Simulation summary

- clean (110) facet of W, H2 adsorbed on a full inhibitor layer of pyrrole (bound by pyrrole → C4H4N* + ½ H2; 4.7 per nm²), lateral cell area: 1.48 nm²: RPBE//r2SCAN+rVV10 (remark: r2SCAN+rVV10 missed its lab check on layers' densities and losses) molecular adsorption energy (negative if bound) 0.26 eV
- bare cubic TaN(100), distorted, HfCl4 adsorbed on a full inhibitor layer of 3-hexyne (bound by hexyne → C6H9* + ½ H2; 3.2 per nm²), less one molecule per cell,, 1.54 nm² cell: r2SCAN+rVV10 (remark: not checked against measurements; includes a rearrangement of the surface; it binds more strongly between the inhibitors; its electronic state is in doubt; the ideal slab's distortion is peculiar to this cell) molecular adsorption energy (negative if bound) -1.23 eV
- clean (0001) facet of Ru, tetrakis(dimethylamido)hafnium adsorbed on a full inhibitor layer of chlorotrimethylsilane (bound by SiMe3Cl → SiC3H8Cl* + ½ H2; 2.5 per nm²), less one molecule per cell,, lateral cell area: 1.57 nm²: rev-vdW-DF2//r2SCAN+rVV10 (remark: not checked against measurements; the inhibitors move aside, over an unknown barrier) molecular adsorption energy (negative if bound) -1.95 eV
- hydroxylated (0001) face of hexagonal wurtzite ZnO with OH in bridging positions at 5.6 groups per nm², bis(ethylcyclopentadienyl)ruthenium adsorbed on a full inhibitor layer of butanethiol (bound by BuSH + OH* → C4H9S* + H2O; 5.5 per nm²), less one molecule per cell,, lateral cell area: 1.44 nm²: optB88-vdW//r2SCAN+rVV10 (remark: not checked against measurements; the polar slab has an unscreened field) molecular adsorption energy (negative if bound) -0.77 eV
- amorphous Si2N2O with 1.7 NH2, 3.4 OH and 3.4 NH per nm², bis(ethylcyclopentadienyl)ruthenium adsorbed on a full inhibitor layer of (dimethylamino)trimethylsilane (bound by SiMe3(NMe2) + H* → SiC3H9* + C2H7N; 2.5 per nm²), less one molecule per cell,, 1.18 nm² cell: ωB97M-V//r2SCAN+rVV10 (remark: not checked against measurements; one patch of a glass that a learned potential made; the slab has a lower form) molecular adsorption energy (negative if bound) -0.91 eV
- amorphous InGaZnO4 with 6.9 OH/nm², tetrakis(tert-butoxo)hafnium adsorbed, lateral cell area: 2.33 nm²: r2SCAN+rVV10 (remark: not checked against measurements; includes a rearrangement of the surface; one patch of a glass that a learned potential made; the adsorbed molecule has a nearly broken bond; the slab has a lower form) molecular adsorption energy (negative if bound) -2.77 eV
- amorphous HfO2 with 6.7 OH/nm², tetrakis(ethylmethylamido)hafnium adsorbed on a full inhibitor layer of acetic acid (bound by AcOH + OH* → C2H3O2* + H2O; 6.7 per nm²), lateral cell area: 1.19 nm²: HSE06-D3(BJ)//r2SCAN+rVV10 (remark: not checked against measurements; one patch of a glass that a learned potential made) molecular adsorption energy (negative if bound) -1.00 eV
- amorphous MoO3 with 4.1 OH per nm² (a model of molybdenum's native oxide), H2 adsorbed on a full inhibitor layer of butylphosphonic acid (bound by BuPO3H2 + OH* → PC4H10O3* + H2O; 3.4 per nm²), 1.46 nm² cell: rev-vdW-DF2//r2SCAN+rVV10 (remark: r2SCAN+rVV10 missed its lab check on layers' densities and losses; one patch of a glass that a learned potential made; the reference surface relaxed to a lower form) molecular adsorption energy (negative if bound) -0.08 eV
- amorphous Ta2O5 with 4.7 OH per nm², carrying the product of O-H* + Mo(NMe2)4 → O-Mo(NMe2)3* + HNMe2 (with further changes of bonds), H2 adsorbed, lateral cell area: 1.27 nm²: optB88-vdW//r2SCAN+rVV10 (remark: not checked against measurements; one patch of a glass that a learned potential made; the precursor's own reaction is doubtful; the slab has a lower form) molecular adsorption energy (negative if bound) -0.18 eV
- amorphous Si3N4 with 4.3×10¹⁴ cm⁻² NH2 and 4.3×10¹⁴ cm⁻² NH, bis(ethylcyclopentadienyl)ruthenium adsorbed on a full inhibitor layer of (3-aminopropyl)triethoxysilane (bound by APTES → SiC9H22NO3* + H*; 1.7 per nm²), lateral cell area: 1.16 nm²: ωB97M-V//r2SCAN+rVV10 (remark: not checked against measurements; one patch of a glass that a learned potential made; the reference layer relaxed to a lower form; the slab has a lower form) molecular adsorption energy (negative if bound) -1.10 eV
- (0001) face of AlN with NH2 on three quarters of the surface aluminum atoms and NH3 on the remainder, after MoOF4 converts one N-H* site to N-MoOF3* with loss of HF, H2 adsorbed, lateral cell area: 1.00 nm²: rev-vdW-DF2//r2SCAN+rVV10 (remark: not checked against measurements; the polar slab has an unscreened field; the precursor's own reaction is doubtful; the reference surface relaxed to a lower form) molecular adsorption energy (negative if bound) -0.05 eV
- 4H-SiC(0001), with one H on each top Si atom, tricarbonyl(2,3-dimethylbutadiene)ruthenium adsorbed, 0.98 nm² cell: ωB97M-V//r2SCAN+rVV10 (remark: not checked against measurements; on the hexagonally stacked one of this polytype's two terraces) molecular adsorption energy (negative if bound) -0.54 eV
- amorphous WO3, OH coverage 4.1 nm⁻² (native WOx model), MoO2Cl2 adsorbed on a full inhibitor layer of trimethoxy(propyl)silane (bound by Si(nPr)(OMe)3 + H* → SiC5H13O2* + CH4O; 2.0 per nm²), lateral cell area: 1.46 nm²: rev-vdW-DF2//r2SCAN+rVV10 (remark: not checked against measurements; one patch of a glass that a learned potential made) molecular adsorption energy (negative if bound) -0.54 eV
- TiN(100) (clean surface), MoCl5 adsorbed on a full inhibitor layer of octylphosphonic acid (bound by OctPO3H2 → PC8H18O3* + ½ H2; 5.0 per nm²), lateral cell area: 1.78 nm²: rev-vdW-DF2//r2SCAN+rVV10 (remark: not checked against measurements; the adsorbed precursor is ionized, so this holds only at about one per cell) molecular adsorption energy (negative if bound) -0.87 eV
- non-crystalline RuO2 skin on Ru(0001) carrying 3.8 OH groups per nm² (native oxide of ruthenium, modelled), H2 adsorbed on a full inhibitor layer of acetic acid (bound by AcOH + OH* → C2H3O2* + H2O; 3.8 per nm²), lateral cell area: 1.57 nm²: RPBE//r2SCAN+rVV10 (remark: r2SCAN+rVV10 missed its lab check on layers' densities and losses; its electronic state is in doubt; one patch of a glass that a learned potential made) molecular adsorption energy (negative if bound) 0.28 eV
- hydroxylated monoclinic ZrO2(-111), with 4.5 bridging OH per nm², carrying the product of Mo(PhEt)2 → Mo(PhEt)* + PhEt, H2 adsorbed, lateral cell area: 1.33 nm²: HSE06-D3(BJ)//r2SCAN+rVV10 (remark: not checked against measurements; the precursor's own reaction is doubtful) molecular adsorption energy (negative if bound) -0.22 eV